Calculated properties

According to r²SCAN+rVV10, monoclinic TiSn<sub>2</sub>PtS<sub>8</sub> [Cm, monoclinic] has a volume of 21.2 Å³/atom.
At the TM level, Ti3VC2P2 [P-6m2] (P-6m2 order with 15% unlike pairs) (remark: doubtful: it includes the strain energy of another functional's geometry) shows an energy of formation of -1.03 eV/atom.
At the PET-MAD-S 1.6 (machine-learned potential) level, tetragonal Sc<sub>2</sub>Ag<sub>2</sub>Cu<sub>2</sub>InSn [P-4m2, tetragonal] shows a shear modulus (Hill average) of 28.85 GPa, a Young's modulus (Hill average) of 77.99 GPa, an elastic constant C11 of 145.7 GPa, an elastic constant C12 of 36.74 GPa, an elastic constant C13 of 80.27 GPa and an elastic constant C33 of 102.6 GPa.
At the DFT (PBEsol) level, V15Fe [Cmmm] (at 8 GPa) shows a density of states within about 0.4 eV of the Fermi level of 1.360 states/eV per atom.
At the TM level, orthorhombic SrPd<sub>5</sub>Ge<sub>2</sub> [Immm, orthorhombic] (biaxially strained by +3.6% in the (001) plane) shows a density of states within about 0.2 eV of the Fermi level of 0.447 states/eV per atom.
According to DFT-LDA, cubic MnRu<sub>2</sub>Li [Fm-3m, cubic] (remark: not the ground state) has a net moment of 0.00 μB/atom.
At the DFT (r2SCAN) level, Rb5AgO2Te [P4/mmm] (on the lattice of Cs5AgO2Te) shows a calculated band gap of 1.34 eV.
At the PBE+U level, PbCr3SnO9 [Cc] shows a net moment of 0.29 μB/atom.
According to DFT (PBEsol), tetragonal BaIrPb [P4/nmm, tetragonal] (at 8 gigapascals) has a reflectance at 589 nm of 48.86 %, a refractive index at 589 nm of 3.009, an extinction coefficient at 589 nm of 2.732 and a refractive index at 193 nm of 1.743.
At the SevenNet-0 (machine-learned potential) level, LuTiTaO6 [P-31c] shows a shear modulus (Hill average) of 71.41 GPa, a Young's modulus (Hill average) of 186.1 GPa, an elastic constant C11 of 290.2 GPa, an elastic constant C12 of 137.5 GPa, an elastic constant C13 of 108.0 GPa and an elastic constant C33 of 181.7 GPa.
According to r²SCAN+rVV10, monoclinic TaHf<sub>2</sub>S<sub>3</sub>Se<sub>3</sub> [Cm, monoclinic] has a density of states within about 0.2 eV of the Fermi level of 0.315 states/eV per atom.
At the MACE-MPA-0 (machine-learned potential) level, CdY2GaO [P4/mmm] shows a shear modulus (Hill average) of 35.74 GPa, a Young's modulus (Hill average) of 92.46 GPa, an elastic constant C11 of 150.3 GPa, an elastic constant C12 of 44.97 GPa, an elastic constant C13 of 44.55 GPa and an elastic constant C33 of 110.0 GPa.
At the hybrid DFT (HSE06) level, rhombohedral Ta<sub>4</sub>C<sub>3</sub>P [R-3m, rhombohedral] shows a density of states within about 0.2 eV of the Fermi level of 0.321 states/eV per atom.
According to SCAN+rVV10, rhombohedral Y<sub>3</sub>Sc<sub>3</sub>Al<sub>2</sub>N<sub>8</sub> [R3m, rhombohedral] has a calculated band gap of 0.49 eV.
According to DFT (r2SCAN), hexagonal molybdenum mononitride (MoN) [P6<sub>3</sub>/mmc, hexagonal] (under uniaxial strain of +0.8% in the [1-100] direction) has a density of states within about 0.2 eV of the Fermi level of 0.362 states/eV per atom, an energy relative to the unstrained cell of 1.060 meV/atom and a uniaxial stress, positive in tension of 4.190 GPa.
According to GFN1-xTB (tight binding), Al6NP4As [P3m1] (remark: without LO-TO splitting) has a top optical phonon of 498 cm-1.